Relaxed structures from a DFT study of these cases:
- GaCl3 adsorbed on a full inhibitor layer of (dimethylamino)trimethylsilane (bound by SiMe3(NMe2) + H* → SiC3H9* + C2H7N; 2.5 per nm²) on amorphous HfO2 with 6.7 OH per nm²
- the reaction GaCl3 → GaCl2* + Cl* at a full inhibitor layer of (dimethylamino)trimethylsilane (bound by SiMe3(NMe2) + H* → SiC3H9* + C2H7N; 2.5 per nm²) on amorphous HfO2 with 6.7 OH per nm²
- the reaction O-H* + GaCl3 → O-GaCl2* + HCl at a full inhibitor layer of (dimethylamino)trimethylsilane (bound by SiMe3(NMe2) + H* → SiC3H9* + C2H7N; 2.5 per nm²) on amorphous HfO2 with 6.7 OH per nm²
- the reaction O-[C3H9Si]* + GaCl3 → O-GaCl2* + [C3H9Si]Cl at a full inhibitor layer of (dimethylamino)trimethylsilane (bound by SiMe3(NMe2) + H* → SiC3H9* + C2H7N; 2.5 per nm²) on amorphous HfO2 with 6.7 OH per nm²
- GaCl3 adsorbed on a full inhibitor layer of (dimethylamino)trimethylsilane (bound by SiMe3(NMe2) + H* → SiC3H9* + C2H7N; 2.5 per nm²), less one molecule per cell, on amorphous HfO2 with 6.7 OH per nm²
- the reaction GaCl3 → GaCl2* + Cl* at a full inhibitor layer of (dimethylamino)trimethylsilane (bound by SiMe3(NMe2) + H* → SiC3H9* + C2H7N; 2.5 per nm²), less one molecule per cell, on amorphous HfO2 with 6.7 OH per nm²
- the reaction O-H* + GaCl3 → O-GaCl2* + HCl at a full inhibitor layer of (dimethylamino)trimethylsilane (bound by SiMe3(NMe2) + H* → SiC3H9* + C2H7N; 2.5 per nm²), less one molecule per cell, on amorphous HfO2 with 6.7 OH per nm²
- the reaction O-[C3H9Si]* + GaCl3 → O-GaCl2* + [C3H9Si]Cl at a full inhibitor layer of (dimethylamino)trimethylsilane (bound by SiMe3(NMe2) + H* → SiC3H9* + C2H7N; 2.5 per nm²), less one molecule per cell, on amorphous HfO2 with 6.7 OH per nm²

They can include metastable forms and reference structures, such as a clean host or a free molecule. Learned potentials proposed many of the starting structures, and made any amorphous part.

A slab (C6H30Hf28O63Si2), relaxed in r2SCAN+rVV10 with the first 49 atoms held:
129
Lattice="11.0452 0 0 -0.3012 10.8186 0 0 0 30" pbc="T T F"
H 3.936 6.808 6
O 4.147 7.473 6.655
H 0.503 1.544 7.021
H 2.618 3.776 7.005
O 1.034 0.885 7.479
O 1.971 3.436 7.627
H 6.892 8.544 7.691
O 1.544 9.102 7.87
O 9.528 8.735 8.066
Hf 3.057 7.979 8.209
H 4.377 10.627 8.22
O 2.018 6.307 8.3
O 4.565 9.685 8.312
O 6.901 8.257 8.61
Hf -0.088 9.996 8.559
O 10.165 4.413 8.75
Hf 2.333 1.742 8.914
O 4.261 1.958 8.916
Hf 1.026 4.792 8.981
H 6.879 6.044 8.958
O 9.872 0.572 9.287
O 6.962 5.309 9.578
O 7.571 2.533 9.751
Hf 8.725 8.243 9.782
O 1.72 0.124 9.932
Hf 5.617 9.168 10.042
O 1.548 3.061 10.13
Hf 8.717 4.309 10.109
O 3.958 7.954 10.117
Hf 5.618 2.347 10.356
O 9.403 6.454 10.389
O 10.53 9.066 10.431
O 5.564 0.263 10.567
Hf 8.797 1.012 10.78
O 7.66 9.826 10.836
O 0.983 5.385 10.872
O 5.046 4.194 10.951
O 6.887 7.56 10.973
O 9.74 2.813 11.216
Hf 6.206 5.764 11.69
O 1.466 8.172 11.661
Hf 0.733 10.249 11.7
Hf -0.152 6.857 11.828
Hf 0.517 3.438 11.92
O 7.726 4.499 11.956
O 4.279 2.079 12.061
O 6.846 1.814 12.203
Hf 3.387 7.977 12.179
O 5.192 9.052 12.168
O 9.965 0.176 12.263
O 0.996 1.491 12.349
O 4.18 6.122 12.351
Hf 5.16 0.299 12.628
O 10.29 5.043 12.6
O 2.785 10.187 12.551
Hf 7.385 8.704 12.742
Hf 4.043 3.956 12.823
O 9.408 8.103 12.792
O 2.074 3.993 13.152
O 6.751 6.897 13.472
O 6.702 10.471 13.481
Hf 7.493 3.151 13.59
O 5.812 4.313 13.608
O 0.446 9.914 13.732
O 0.382 6.884 13.923
Hf 10.786 1.071 13.993
O -0.058 3.162 14.211
O 3.001 8.112 14.244
O 8.861 1.743 14.273
O 4.469 0.063 14.529
Hf 10.233 5.162 14.585
O 8.292 4.706 14.827
Hf 10.146 8.614 14.75
O 7.945 8.78 14.836
Hf 2.249 10.084 14.757
O 3.879 2.8 14.873
H 5.794 4.889 14.95
O 6.545 1.902 15.042
Hf 7.898 0.154 15.142
O 1.558 1.235 15.081
Hf 1.873 3.339 15.112
O 3.223 5.232 15.117
Hf 7.431 6.713 15.375
Hf 1.905 6.822 15.378
O 9.62 10.536 15.4
O 9.468 6.852 15.627
O 0.765 5.045 15.814
O 5.88 5.337 15.873
O 0.989 8.639 15.869
Hf 4.86 1.426 15.956
O 6.506 0.002 16.695
O 3.096 10.774 16.69
Hf 4.187 4.839 16.885
O 6.658 7.686 16.947
H 6.067 9.915 17.02
O 2.542 3.451 17.171
O 2.932 6.579 17.204
H 0.033 1.582 17.306
H 2.781 0.066 17.419
H 10.402 3.227 17.353
O 5.133 2.949 17.45
H 6.049 7.216 17.53
H 6.042 3.087 17.739
C 10.97 2.483 17.917
H 3.024 7.086 18.013
H 7.813 4.757 18.079
Si 1.578 3.137 18.496
O 4.973 5.615 18.556
H 10.367 2.211 18.789
H 0.862 5.467 18.862
H 7.45 3.388 19.145
C 7.574 4.476 19.11
H 2.134 0.82 19.257
C 2.421 1.835 19.544
H 3.508 1.917 19.469
C 1.363 4.71 19.468
H 7.139 7.64 19.603
H 8.457 4.701 19.713
H 2.327 5.112 19.792
Si 6.069 5.408 19.756
H 0.761 4.531 20.363
C 6.615 7.079 20.381
H 2.15 1.948 20.597
H 5.757 7.675 20.705
H 4.952 3.448 20.779
C 5.289 4.424 21.138
H 7.29 6.979 21.236
H 4.423 4.943 21.556
H 5.996 4.251 21.954

A slab (C6Cl3GaH30Hf28O63Si2), relaxed in r2SCAN+rVV10 with the first 49 atoms held:
133
Lattice="11.0452 0 0 -0.3012 10.8186 0 0 0 30" pbc="T T F"
H 3.936 6.808 6
O 4.147 7.473 6.655
H 0.503 1.544 7.021
H 2.618 3.776 7.005
O 1.034 0.885 7.479
O 1.971 3.436 7.627
H 6.892 8.544 7.691
O 1.544 9.102 7.87
O 9.528 8.735 8.066
Hf 3.057 7.979 8.209
H 4.377 10.627 8.22
O 2.018 6.307 8.3
O 4.565 9.685 8.312
O 6.901 8.257 8.61
Hf -0.088 9.996 8.559
O 10.165 4.413 8.75
Hf 2.333 1.742 8.914
O 4.261 1.958 8.916
Hf 1.026 4.792 8.981
H 6.879 6.044 8.958
O 9.872 0.572 9.287
O 6.962 5.309 9.578
O 7.571 2.533 9.751
Hf 8.725 8.243 9.782
O 1.72 0.124 9.932
Hf 5.617 9.168 10.042
O 1.548 3.061 10.13
Hf 8.717 4.309 10.109
O 3.958 7.954 10.117
Hf 5.618 2.347 10.356
O 9.403 6.454 10.389
O 10.53 9.066 10.431
O 5.564 0.263 10.567
Hf 8.797 1.012 10.78
O 7.66 9.826 10.836
O 0.983 5.385 10.872
O 5.046 4.194 10.951
O 6.887 7.56 10.973
O 9.74 2.813 11.216
Hf 6.206 5.764 11.69
O 1.466 8.172 11.661
Hf 0.733 10.249 11.7
Hf -0.152 6.857 11.828
Hf 0.517 3.438 11.92
O 7.726 4.499 11.956
O 4.279 2.079 12.061
O 6.846 1.814 12.203
Hf 3.387 7.977 12.179
O 5.192 9.052 12.168
O 9.968 0.177 12.26
O 0.997 1.493 12.349
O 4.182 6.125 12.35
Hf 5.169 0.302 12.629
O 10.292 5.045 12.603
O 2.785 10.188 12.554
Hf 7.388 8.7 12.744
Hf 4.042 3.953 12.819
O 9.411 8.107 12.791
O 2.072 3.998 13.154
O 6.762 6.894 13.477
O 6.707 10.47 13.48
Hf 7.492 3.156 13.592
O 5.809 4.316 13.605
O 0.446 9.916 13.731
O 0.382 6.883 13.923
Hf 10.787 1.072 13.994
O -0.056 3.162 14.212
O 3.001 8.113 14.243
O 8.861 1.748 14.271
O 4.473 0.071 14.529
Hf 10.231 5.16 14.589
Hf 2.253 10.087 14.747
O 3.876 2.799 14.847
O 8.291 4.71 14.813
Hf 10.146 8.617 14.75
O 7.947 8.78 14.84
H 5.783 4.913 14.926
O 6.544 1.906 15.046
Hf 7.898 0.157 15.141
O 1.562 1.237 15.077
Hf 1.876 3.341 15.11
O 3.218 5.242 15.119
Hf 7.438 6.715 15.387
Hf 1.896 6.827 15.373
O 9.62 10.539 15.399
O 9.476 6.855 15.626
O 0.765 5.036 15.821
O 5.867 5.366 15.85
O 0.988 8.645 15.867
Hf 4.85 1.441 15.954
O 3.085 10.788 16.693
O 6.192 10.803 16.677
Hf 4.192 4.866 16.876
O 6.633 7.713 16.937
H 6.052 9.879 16.951
H 10.557 2.838 17.202
O 2.595 3.442 17.172
O 2.915 6.593 17.202
H 2.726 0.108 17.377
H 0.305 1.274 17.442
O 5.226 3.006 17.402
H 6.184 3.152 17.454
H 6.053 7.211 17.526
C 0.089 2.236 17.913
H 2.946 7.078 18.029
Cl 8.07 4.468 18.395
Si 1.623 3.129 18.496
O 4.938 5.686 18.562
H 4.677 8.665 18.63
H 0.597 5.369 18.659
H 10.475 2.055 18.767
H 5.661 10.019 19.194
H 2.854 1.088 19.253
C 1.163 4.725 19.335
Ga 6.301 5.07 19.499
C 4.888 9.307 19.487
C 2.597 2.063 19.678
H 2.054 5.265 19.668
H 3.983 9.879 19.717
H 3.535 2.55 19.958
H 0.546 4.528 20.216
Cl 7.133 7.192 20.445
H 2.025 1.883 20.592
H 3.831 6.461 20.738
Si 5.384 8.348 20.986
Cl 5.948 3.909 21.269
C 4.107 7.136 21.55
H 3.212 7.684 21.862
H 6.848 10.063 21.992
C 6.029 9.433 22.343
H 4.453 6.536 22.392
H 5.231 10.092 22.695
H 6.383 8.846 23.191

A slab (C3Cl2GaH21Hf28O63Si), relaxed in r2SCAN+rVV10 with the first 49 atoms held:
119
Lattice="11.0452 0 0 -0.3012 10.8186 0 0 0 30" pbc="T T F"
H 3.936 6.808 6
O 4.147 7.473 6.655
H 0.503 1.544 7.021
H 2.618 3.776 7.005
O 1.034 0.885 7.479
O 1.971 3.436 7.627
H 6.892 8.544 7.691
O 1.544 9.102 7.87
O 9.528 8.735 8.066
Hf 3.057 7.979 8.209
H 4.377 10.627 8.22
O 2.018 6.307 8.3
O 4.565 9.685 8.312
O 6.901 8.257 8.61
Hf -0.088 9.996 8.559
O 10.165 4.413 8.75
Hf 2.333 1.742 8.914
O 4.261 1.958 8.916
Hf 1.026 4.792 8.981
H 6.879 6.044 8.958
O 9.872 0.572 9.287
O 6.962 5.309 9.578
O 7.571 2.533 9.751
Hf 8.725 8.243 9.782
O 1.72 0.124 9.932
Hf 5.617 9.168 10.042
O 1.548 3.061 10.13
Hf 8.717 4.309 10.109
O 3.958 7.954 10.117
Hf 5.618 2.347 10.356
O 9.403 6.454 10.389
O 10.53 9.066 10.431
O 5.564 0.263 10.567
Hf 8.797 1.012 10.78
O 7.66 9.826 10.836
O 0.983 5.385 10.872
O 5.046 4.194 10.951
O 6.887 7.56 10.973
O 9.74 2.813 11.216
Hf 6.206 5.764 11.69
O 1.466 8.172 11.661
Hf 0.733 10.249 11.7
Hf -0.152 6.857 11.828
Hf 0.517 3.438 11.92
O 7.726 4.499 11.956
O 4.279 2.079 12.061
O 6.846 1.814 12.203
Hf 3.387 7.977 12.179
O 5.192 9.052 12.168
O 9.96 0.174 12.264
O 0.986 1.485 12.34
O 4.179 6.123 12.343
Hf 5.169 0.301 12.621
O 10.301 5.044 12.612
O 2.792 10.189 12.555
Hf 4.042 3.965 12.813
O 9.412 8.107 12.789
Hf 7.387 8.697 12.752
O 2.08 3.934 13.152
O 6.771 6.895 13.486
O 6.692 10.466 13.496
Hf 7.503 3.154 13.586
O 5.816 4.315 13.583
O 0.445 9.918 13.729
O 0.386 6.883 13.926
Hf 10.783 1.071 13.99
O -0.059 3.157 14.22
O 2.999 8.126 14.241
O 8.855 1.738 14.262
O 4.457 0.124 14.529
Hf 10.234 5.157 14.602
Hf 10.142 8.618 14.749
Hf 2.242 10.089 14.748
O 8.295 4.699 14.803
O 7.955 8.785 14.841
O 3.924 2.86 14.944
H 5.791 4.938 14.852
O 3.182 5.269 15.026
O 1.582 1.241 15.057
O 6.548 1.918 15.07
Hf 1.873 3.336 15.119
Hf 7.9 0.153 15.152
Hf 7.441 6.719 15.419
Hf 1.892 6.842 15.374
O 9.624 10.544 15.398
O 9.485 6.857 15.622
O 0.776 5.028 15.835
O 5.861 5.377 15.791
O 0.988 8.663 15.864
Hf 4.846 1.401 15.981
O 3.087 10.766 16.696
O 6.174 10.791 16.668
H 6.368 3.181 16.789
Hf 4.173 4.861 16.779
O 6.616 7.749 16.92
H 6.054 9.877 16.988
H 10.601 2.91 17.211
O 2.672 3.395 17.175
O 2.996 6.601 17.155
H 2.771 -0.001 17.43
H 0.314 1.32 17.437
O 5.582 3.066 17.359
H 6.158 7.271 17.623
C 0.125 2.287 17.909
H 3.075 7.023 18.014
Cl 8.158 4.843 18.205
Si 1.68 3.127 18.514
H 0.775 5.419 18.649
O 4.891 5.406 18.553
H 10.511 2.118 18.766
Ga 6.187 4.233 18.932
H 2.798 1.018 19.286
C 1.286 4.743 19.337
C 2.605 2.016 19.686
H 2.193 5.229 19.706
H 3.567 2.444 19.977
H 0.627 4.575 20.193
H 2.026 1.883 20.604
Cl 6.225 3.054 20.702
